Relaxed structures from a DFT study of atomic H adsorbed on Mo(321) precovered with 6.3 Br per nm²

They can include metastable forms and reference structures, such as a clean host or a free molecule. Learned potentials proposed many of the starting structures, and made any amorphous part.

A slab (Br7HMo66), relaxed in rev-vdW-DF2 with the first 30 atoms held:
74
Lattice="9.9571 0 0 -1.9914 11.1768 0 0 0 25" pbc="T T F"
Mo 0 0 6
Mo 7.966 1.863 6
Mo 5.974 3.726 6
Mo 3.983 5.588 6
Mo 1.991 7.451 6
Mo 0 9.314 6
Mo 2.987 0.532 6.841
Mo 0.996 2.395 6.841
Mo 8.961 4.258 6.841
Mo 6.97 6.121 6.841
Mo 4.978 7.983 6.841
Mo 2.987 9.846 6.841
Mo 5.974 1.065 7.683
Mo 3.983 2.927 7.683
Mo 1.991 4.79 7.683
Mo 0 6.653 7.683
Mo 7.966 8.516 7.683
Mo 5.974 10.379 7.683
Mo 8.961 1.597 8.525
Mo 6.97 3.46 8.525
Mo 4.978 5.322 8.525
Mo 2.987 7.185 8.525
Mo 0.996 9.048 8.525
Mo -0.996 10.911 8.525
Mo 3.983 0.266 9.366
Mo 1.991 2.129 9.366
Mo 0 3.992 9.366
Mo 7.966 5.854 9.366
Mo 5.974 7.717 9.366
Mo 3.983 9.58 9.366
Mo 6.987 0.808 10.202
Mo 4.987 2.676 10.223
Mo 3.002 4.527 10.211
Mo 1.02 6.395 10.232
Mo -0.968 8.248 10.214
Mo 6.988 10.107 10.223
Mo 0.022 1.312 11.027
Mo 7.994 3.181 11.063
Mo 6.004 5.048 11.075
Mo 4.033 6.9 11.069
Mo 2.037 8.778 11.071
Mo 0.039 10.626 11.06
Mo 2.978 1.875 11.847
Mo 5.007 9.334 11.849
Mo 4.989 0.004 11.887
Mo 1.009 3.718 11.912
Mo -0.97 5.581 11.856
Mo 7.011 7.425 11.913
Mo 5.973 2.327 12.713
Mo 2.01 6.084 12.728
Mo 7.977 9.815 12.732
Mo 7.962 0.488 12.772
Mo 3.971 4.192 12.803
Mo 0.027 7.92 12.787
Mo 1.002 1.065 13.484
Mo 8.956 2.906 13.457
Mo 4.981 6.819 13.5
Mo 3.027 8.52 13.488
Mo 1.033 10.5 13.486
Mo 6.968 4.772 13.579
Mo 1.976 3.439 14.293
Mo -0.108 5.303 14.307
Mo 8.014 7.115 14.293
Mo 5.99 9.066 14.345
Mo 4.055 10.912 14.335
Mo 3.932 1.539 14.351
Br 4.918 4.971 15.288
Br 1.105 8.685 15.344
H 5.056 10.022 15.628
Br 8.2 3.723 15.84
Br 1.74 1.431 16.06
Br 1.57 5.107 16.306
Br 5.403 1.086 16.444
Br 7.287 8.264 16.474

A slab (Br7HMo66), relaxed in rev-vdW-DF2 with the first 30 atoms held:
74
Lattice="9.9571 0 0 -1.9914 11.1768 0 0 0 25" pbc="T T F"
Mo 0 0 6
Mo 7.966 1.863 6
Mo 5.974 3.726 6
Mo 3.983 5.588 6
Mo 1.991 7.451 6
Mo 0 9.314 6
Mo 2.987 0.532 6.841
Mo 0.996 2.395 6.841
Mo 8.961 4.258 6.841
Mo 6.97 6.121 6.841
Mo 4.978 7.983 6.841
Mo 2.987 9.846 6.841
Mo 5.974 1.065 7.683
Mo 3.983 2.927 7.683
Mo 1.991 4.79 7.683
Mo 0 6.653 7.683
Mo 7.966 8.516 7.683
Mo 5.974 10.379 7.683
Mo 8.961 1.597 8.525
Mo 6.97 3.46 8.525
Mo 4.978 5.322 8.525
Mo 2.987 7.185 8.525
Mo 0.996 9.048 8.525
Mo -0.996 10.911 8.525
Mo 3.983 0.266 9.366
Mo 1.991 2.129 9.366
Mo 0 3.992 9.366
Mo 7.966 5.854 9.366
Mo 5.974 7.717 9.366
Mo 3.983 9.58 9.366
Mo 6.992 0.803 10.231
Mo 5.004 2.66 10.216
Mo 3.009 4.522 10.217
Mo 1.018 6.396 10.206
Mo -0.983 8.257 10.227
Mo 6.986 10.111 10.211
Mo 4.013 6.905 11.038
Mo 0.047 1.31 11.064
Mo 8.008 3.182 11.07
Mo 6.018 5.037 11.063
Mo 2.027 8.775 11.07
Mo 0.029 10.632 11.075
Mo 1.024 3.731 11.819
Mo 4.999 0 11.859
Mo 3.022 1.834 11.919
Mo -0.964 5.576 11.905
Mo 6.972 7.461 11.853
Mo 4.995 9.305 11.926
Mo 7.981 0.487 12.726
Mo 3.992 4.207 12.728
Mo 0.005 7.924 12.709
Mo 6.001 2.331 12.789
Mo 1.994 6.071 12.768
Mo 7.958 9.774 12.801
Mo 0.988 1.234 13.493
Mo 8.993 2.909 13.495
Mo 6.992 4.899 13.485
Mo 5.016 6.637 13.516
Mo 2.982 8.537 13.483
Mo 0.99 10.354 13.575
H 3.15 6.754 14.225
Mo 4.026 1.535 14.297
Mo 2.003 3.493 14.332
Mo 0.1 5.239 14.272
Mo 7.899 7.137 14.335
Mo 5.986 9.017 14.317
Mo 3.874 10.912 14.315
Br -1.07 10.564 15.288
Br 7.072 3.088 15.352
Br 2.207 9.379 15.874
Br 5.79 7.003 16.106
Br 5.545 10.685 16.32
Br -0.478 6.554 16.385
Br 3.222 2.753 16.484

A slab (Br7HMo66), relaxed in rev-vdW-DF2 with the first 30 atoms held:
74
Lattice="9.9571 0 0 -1.9914 11.1768 0 0 0 25" pbc="T T F"
Mo 0 0 6
Mo 7.966 1.863 6
Mo 5.974 3.726 6
Mo 3.983 5.588 6
Mo 1.991 7.451 6
Mo 0 9.314 6
Mo 2.987 0.532 6.841
Mo 0.996 2.395 6.841
Mo 8.961 4.258 6.841
Mo 6.97 6.121 6.841
Mo 4.978 7.983 6.841
Mo 2.987 9.846 6.841
Mo 5.974 1.065 7.683
Mo 3.983 2.927 7.683
Mo 1.991 4.79 7.683
Mo 0 6.653 7.683
Mo 7.966 8.516 7.683
Mo 5.974 10.379 7.683
Mo 8.961 1.597 8.525
Mo 6.97 3.46 8.525
Mo 4.978 5.322 8.525
Mo 2.987 7.185 8.525
Mo 0.996 9.048 8.525
Mo -0.996 10.911 8.525
Mo 3.983 0.266 9.366
Mo 1.991 2.129 9.366
Mo 0 3.992 9.366
Mo 7.966 5.854 9.366
Mo 5.974 7.717 9.366
Mo 3.983 9.58 9.366
Mo 6.99 0.806 10.227
Mo 4.997 2.659 10.209
Mo 3.011 4.522 10.232
Mo 1.021 6.386 10.211
Mo -0.978 8.245 10.227
Mo 6.985 10.118 10.208
Mo 4.014 6.909 11.045
Mo 0.02 10.637 11.029
Mo 0.04 1.312 11.071
Mo 8.001 3.191 11.071
Mo 6.019 5.036 11.066
Mo 2.033 8.765 11.067
Mo 6.974 7.466 11.847
Mo 4.986 0.002 11.851
Mo 3.014 1.855 11.92
Mo 1.022 3.706 11.857
Mo -0.954 5.571 11.919
Mo 4.987 9.301 11.923
Mo 7.984 0.483 12.721
Mo 4.011 4.241 12.736
Mo 0.012 7.961 12.709
Mo 5.984 2.34 12.787
Mo 2.003 6.071 12.781
Mo 7.962 9.792 12.777
Mo 1.024 1.028 13.488
Mo 7.009 4.917 13.484
Mo 5.015 6.662 13.524
Mo 2.984 8.552 13.508
Mo 0.987 10.414 13.472
Mo 8.974 2.901 13.561
H 3.145 6.76 14.248
Mo 4.037 1.555 14.302
Mo 1.92 3.48 14.307
Mo 0.094 5.284 14.291
Mo 7.915 7.176 14.333
Mo 6.012 9.05 14.317
Mo 3.904 10.9 14.305
Br 6.932 3.102 15.296
Br 0.252 1.913 15.83
Br 1.973 9.571 15.82
Br 5.827 7.019 16.1
Br 5.523 10.632 16.348
Br 3.569 3.065 16.355
Br -0.457 6.612 16.396

A slab (Br7HMo66), relaxed in rev-vdW-DF2 with the first 30 atoms held:
74
Lattice="9.9571 0 0 -1.9914 11.1768 0 0 0 25" pbc="T T F"
Mo 0 0 6
Mo 7.966 1.863 6
Mo 5.974 3.726 6
Mo 3.983 5.588 6
Mo 1.991 7.451 6
Mo 0 9.314 6
Mo 2.987 0.532 6.841
Mo 0.996 2.395 6.841
Mo 8.961 4.258 6.841
Mo 6.97 6.121 6.841
Mo 4.978 7.983 6.841
Mo 2.987 9.846 6.841
Mo 5.974 1.065 7.683
Mo 3.983 2.927 7.683
Mo 1.991 4.79 7.683
Mo 0 6.653 7.683
Mo 7.966 8.516 7.683
Mo 5.974 10.379 7.683
Mo 8.961 1.597 8.525
Mo 6.97 3.46 8.525
Mo 4.978 5.322 8.525
Mo 2.987 7.185 8.525
Mo 0.996 9.048 8.525
Mo -0.996 10.911 8.525
Mo 3.983 0.266 9.366
Mo 1.991 2.129 9.366
Mo 0 3.992 9.366
Mo 7.966 5.854 9.366
Mo 5.974 7.717 9.366
Mo 3.983 9.58 9.366
Mo 6.979 0.817 10.224
Mo 4.998 2.664 10.216
Mo 3.005 4.536 10.216
Mo 1.017 6.397 10.207
Mo -0.983 8.256 10.23
Mo 6.998 10.114 10.205
Mo 0.038 1.304 11.059
Mo 7.997 3.177 11.073
Mo 6.021 5.032 11.063
Mo 4.021 6.905 11.07
Mo 2.032 8.765 11.062
Mo 0.039 10.626 11.08
Mo 1.012 3.726 11.8
Mo 4.994 0.028 11.878
Mo 2.998 1.858 11.9
Mo -0.978 5.581 11.911
Mo 6.995 7.466 11.868
Mo 4.995 9.313 11.863
Mo 7.984 0.453 12.7
Mo 3.975 4.18 12.723
Mo 0 7.906 12.734
Mo 5.945 2.334 12.839
Mo 2 6.059 12.778
Mo 7.963 9.764 12.812
Mo 0.987 1.206 13.494
Mo 8.966 2.895 13.485
Mo 6.956 4.945 13.511
Mo 4.999 6.632 13.464
Mo 2.987 8.666 13.497
Mo 1.002 10.374 13.485
Mo 0.058 5.189 14.249
Mo 1.959 3.454 14.301
Mo 5.961 9.034 14.299
Mo 3.968 10.845 14.332
Mo 3.975 1.548 14.4
Mo 7.93 7.133 14.424
Br 7.036 3.089 15.332
Br 3.065 6.801 15.296
Br -0.931 10.542 15.335
H 5.375 10.359 15.455
Br -0.432 6.324 16.441
Br 3.08 3.114 16.506
Br 6.575 7.966 16.546
Br 4.9 0.242 16.564
